DFT (LDA) gives PtWSe4 in P2/m (at 1 GPa) a density of states within about 0.2 eV of the Fermi level of 0.552 states/eV per atom.
MS2 predicts that CsPbIBr2 in P4/mmm has a computed smallest direct gap of 1.168 eV.
hybrid DFT (HSE06) gives 1T-SnSe2 in P-3m1 (+0.75% uniaxial deformation along [11-20]) a computed smallest direct gap of 1.315 eV. Measurements on unstrained SnSe2 (CdI2 type, P-3m1) find a smallest direct gap of 1.97 eV (single crystal, 77 K, allowed direct transitions, optical absorption edge).
DFT (LDA) gives anhydrite (CaSO4) in Cmcm (ε = +1.6% along [100], all other strain components zero) a computed smallest direct gap of 6.535 eV.
PW91 gives ScBa2TaO6 in P4/mmm (remark: doubtful: it includes the strain energy of another functional's geometry) a formation energy of -3.21 eV/atom.
DFT (PBEsol) gives La2GaAlO6 in P4/mcc a hole mass (harmonic mean over directions) of 1.138 m_e and an energy relative to the I4/m order of 2.266 meV/atom.
MACE-MPA-0 (machine-learned potential) gives ZrTiGe2 in Pmma ((001)-plane biaxial strain: +2%) (remark: doubtful) an energy relative to the unstrained cell of 11.48 meV/atom and a mean in-plane stress, positive in tension of 4.826 GPa.
PW91 predicts that MnFeNi6 in P4/mmm ((100)-plane biaxial strain: +1.5%) has a density of states within about 0.2 eV of the Fermi level of 0.724 states/eV per atom, a spin polarisation near the Fermi level of -41.60 % and a largest spin moment on one atom of 3.340 μB.
PET-OMat-S (machine-learned potential) gives GaAlNP in P3m1 a shear modulus (Hill average) of 51.50 GPa, a Young's modulus (Hill average) of 131.8 GPa, an elastic constant C11 of 158.5 GPa, an elastic constant C12 of 55.71 GPa, an elastic constant C13 of 64.41 GPa and an elastic constant C33 of 227.6 GPa.
PET-MAD-S 1.6 (machine-learned potential) gives NbWC2 in P-6m2 a formation energy of -0.25 eV/atom.
DFT (PBE) gives a 2D sheet of ZrSnTe4 a work function of 5.25 eV.
HSE06@PBE predicts that AlB5N6 in Amm2 has a computed smallest direct gap of 4.446 eV.
DFT (PBE) gives a 2D sheet of GeAsSe (+1% in-plane uniaxial strain perpendicular to the shortest lattice vector) a transverse strain in the plane of -0.587 %.
MACE-MPA-0 (machine-learned potential) gives Sr2HfTiO6 in Pmm2 a volume of 13.4 Å³/atom.
DFT (PBE) predicts that NaLaO2 in R-3m has a computed smallest direct gap of 4.461 eV.
PBE+D3(BJ) gives HfSSe in P2/m (ε = +1% along [001], all other strain components zero) an energy relative to the unstrained cell of 0.858 meV/atom and a uniaxial stress, positive in tension of 1.289 GPa.